Simulation summary

Q: What does r²SCAN+rVV10 give for Bi₂S (space group P2/m)?
A: The net magnetization is 0.0 μB per atom.